Calculated properties

| Compound | Symmetry | System | Functional | Remark | Result |
|---|---|---|---|---|---|
| β-gallium oxide | C2/m | Be_Ga–Cl_O, charge 0, on the Ga site with 4 O at 1.84 to 1.87 Å and the O site with 3 Ga at 1.84 to 1.94 Å, atom: Be with 3 O at 1.59 to 1.63 Å and 1 Cl at 2.21 Å, part of the defect | r²SCAN ΔSCF | such values missed their lab check, which had only other elements | core-level Be 1s binding-energy shift (relative to Be on Ga's site at charge -1) 0.56 eV |
| zinc blende boron nitride | - | Be_B–C_N, charge 0, atom: Be with 3 N at 1.59 Å and 1 C at 2.04 Å, part of the defect | r²SCAN ΔSCF | such values missed their lab check, which had only other elements; less sure, as charge may have moved towards the hole | core-level Be 1s binding-energy shift (relative to Be on B's site at charge -1) 1.54 eV |
| indium phosphide (InP) | - | Be_In–V_P, charge +2, atom: Be with 3 P at 2.14 Å, part of the defect | r²SCAN ΔSCF | such values missed their lab check, which had only other elements; one k-point can split like atoms by about 0.3 eV | core-level Be 1s binding-energy shift (relative to Be on In's site at charge -1) 0.99 eV |